Simulation summary

At the MACE-MPA-0 (machine-learned potential) level, BaMoF6 (R-3) shows a polycrystalline shear modulus in the Voigt-Reuss-Hill approximation of 13.44 GPa, a VRH-averaged elastic modulus E of 34.21 GPa, a C11 of 41.55 GPa, a C12 of 10.07 GPa, a C13 of 22.22 GPa and a C33 of 34.25 GPa. According to rVV10, a two-dimensional structure of HfSnS4 (C2/c) (2 layers) has a calculated minimum direct band gap of 1.008 eV. At the PET-OMat-S (machine-learned potential) level, Ga7BIn4P8As4 (Fmm2) shows a polycrystalline shear modulus in the Voigt-Reuss-Hill approximation of 39.86 GPa, a VRH-averaged elastic modulus E of 99.67 GPa, a maximum phonon frequency at Γ (simulation cell) of 528.5 cm-1, an alloy formation enthalpy from the Pmm2 parent compounds Ga2InP2As and B2InP2As of 18.06 meV per atom, a Poisson's ratio (Voigt–Reuss–Hill average) of 0.250 and an empirically predicted hardness H_V of 6.018 GPa. At the GGA-PBEsol level, a (101) film of Fe6Co2N (about 8 Å thick (on the ordered crystal's own axes), with Ni for the outermost Co) shows a magnetization M of 1.86 μB/atom. At the HSE level, the (100) facet of Pb3SnSe4 (I4/mmm) (12.1 Å film) shows a calculated bandgap of 1.23 eV. According to r²SCAN, Mn5Al (Cmmm) (remark: doubtful) has a calculated bandgap of 0.00 eV. At the MACE-MPA-0 (machine-learned potential) level, Cd substituting for Ga in Sc2RhGa3 (P63/mmc) (1 in 18) shows a substitution energy of 1.21 eV. According to HSE, a neutral Ca vacancy defect (VCa) in CaPtP (P-3m1) (54-atom cell, from the pure elements) (remark: doubtful: it includes the strain energy of another functional's geometry) has a ΔE_f of 3.52 eV. According to HSE12s, the (110) surface of YScIn2N4 (P4mm) (9.4 Å film) has an E_vac − E_CBM of 2.57 eV. According to SCAN+rVV10, CdPbS2 (P4/mmm) has a N(E) within ~0.4 eV of E_F of 0.114 states/eV per atom and an alloy formation enthalpy from the Fm-3m parent compounds PbS and CdS of 77.77 meV per atom. According to HSEsol, the (110) facet of La5Ag3 (P4/mmm) (5.3 Å film) has a N(E) within ~0.2 eV of E_F of 1.032 states/eV per atom. At the r²SCAN level, a neutral Cd antisite on the Zn site (CdZn) (site 1 of 2) in CdHgZnS3 (Pmm2) (24-atom cell) shows a mean outward displacement of first-shell atoms from the defect site of 0.157 Å and a largest displacement magnitude among host-lattice atoms of 0.165 Å. At the r²SCAN level, a substitutional Si impurity at the As site (SiAs) in CuZnAs (Cmc21) (1 in 8) shows a N(E) within ~0.4 eV of E_F of 0.105 states/eV per atom. At the HSE level, a (100) film of YbAu2Si2 (about 11 Å thick, with Pt for the outermost Au) (remark: doubtful) shows a N(E) within ~0.2 eV of E_F of 0.342 states/eV per atom. At the r2SCAN+SOC level, a neutral In vacancy in Pd2ZnIn (P4/mmm) (32-atom cell) shows a N(E) within ~0.4 eV of E_F of 0.381 states/eV per atom. At the HSE level, Au2AlGaGe2Se8 (C2) shows a calculated bandgap of 1.77 eV.